DFT results

TaN (space group P-62m), cleavage on the (11-20) plane, ε-phase structure, cut between atomic planes 1.58 Å apart, with N outermost on one side and Ta on the other | DFT (r2SCAN) (remark: not checked against measurements; r2SCAN probably overstates the clean faces' magnetism) | rigid work of separation (both faces together, unrelaxed): 6.51 J/m² | peak traction (in rigid separation): 56.2 GPa | opening at the peak traction: 0.5 Å | rigid work of separation per broken bond: 2.13 eV
ZnO (space group P63mc) with 2.08% Ge occupancy of the Zn sites (8.8×10²⁰ Ge atoms per cm³), neutral dopants in a periodic supercell, lattice constants fixed at the undoped r2SCAN values, 3m site symmetry, without SOC | HSE06 on r2SCAN geometries (remark: not checked against measurements) | band velocity relative to the undoped band's (corrected for the array's band folding, at the Fermi surface): 1.03 | spectral weight kept by the unfolded band (at the Fermi surface): 92 % | share of the band on Ge (at the Fermi surface): 2.5 % | share of the band on the replaced atom before doping (at the Fermi surface): 0.9 %
Co (cobalt) (space group P6_3/mmc), helium hopping between interstitial positions, ferromagnetic, in the fastest direction, along [001] | RPBE + harmonic transition-state theory (remark: not checked against measurements; rough, as the barrier is comparable to kT; most of the impurity would be trapped at vacancies, so a measured diffusivity would be lower) | log10 of the diffusivity in m²/s (100 °C): -7.4 | log10 of the diffusivity in m²/s (400 °C): -7.3 | log10 of the diffusivity in m²/s (800 °C): -7.2 | activation energy of diffusion (Arrhenius slope at 400 °C): 0.02 eV | log10 of the diffusion prefactor D0 in m²/s (400 °C): -7.1
pristine (-111) facet of m-HfO2, S atom (in ClOS; bonded to O and Cl, and to O of the surface) of reacted SOCl2 (split into ClOS (on Hf and O) and Cl (on Hf)), at a coverage of 0.76/nm² | r2SCAN ΔSCF on r2SCAN+rVV10 geometries (remark: not checked against measurements; other products may be lower; less sure, as electrons probably drifted into a level that the hole pulls down) | core-level S 2p3/2 binding-energy shift (relative to S bonded to O and 2 Cl in gaseous SOCl2): -1.78 eV | final-state (screening) part of the S 2p3/2 shift (relative to S bonded to O and 2 Cl in gaseous SOCl2): -2.02 eV
hydroxylated hexagonal La2O3(0001), with 10.0 OH per nm², O atom (in C3H7AlO; bonded to C and Al) of the adsorbed product of the step O-H* + O-AlMe(OiPr)* → (O)2Al(OiPr)* + CH4 (earlier: AlMe2(OiPr) monomer binds at O-H and loses Me as CH4), coverage 0.83 per nm² | r2SCAN ΔSCF on r2SCAN+rVV10 geometries (remark: not checked against measurements; one of several forms of this termination; the surface is metastable, as it has a lower form; the product may have lower forms; a little less sure, as it converged slowly) | core-level O 1s binding-energy shift (relative to O bonded to C and Al in gaseous AlMe2(OiPr)): -1.81 eV | final-state (screening) part of the O 1s shift (relative to O bonded to C and Al in gaseous AlMe2(OiPr)): -0.92 eV
monoclinic ZrO2 (space group P21/c), Cl on O's site next to Sc on Zr's site, charge -1, spin 1/2, on the O site with 3 Zr at a mean 2.09 Å, about C1 symmetry, nucleus: Sc with 6 O at 2.03 to 2.61 Å and 1 Cl at 2.40 Å, part of the defect, 4.63 Å from the atom with the most spin | hybrid DFT (HSE06) (remark: not checked against measurements) | quadrupole coupling eQVzz/h of ⁴⁵Sc: -16.7 MHz | field-gradient asymmetry η: 0.38
Pt(111)/w-Al0.67Sc0.33N(0001)/Pt(111) capacitor in short circuit, 8 cation planes thick, ordered alloy with zigzag chains of the rarer cation, fcc Pt strained to fit the film, abrupt single-domain model, with Sc in place of all the outermost cations at its top interface, polarized toward the top interface | TASK on r2SCAN+rVV10 geometries (remark: the same calculation in HSE06 missed its lab check) | electron barrier (interface that the polarization points away from): 2.45 eV | electron barrier (interface that the polarization points toward): 3.64 eV | hole barrier (interface that the polarization points away from): 1.60 eV | hole barrier (interface that the polarization points toward): 0.41 eV
reaction Mo((CH3)3CNH)((CH3)3CN)N* → Mo((CH3)3CN)2N* + H* on Mo/N-terminated β-Mo2N(001) | optB88-vdW//rev-vdW-DF2 (remark: this method puts whole depositions too far uphill; the program warned about an electronic state) | reaction energy (each species adsorbed separately): 0.15 eV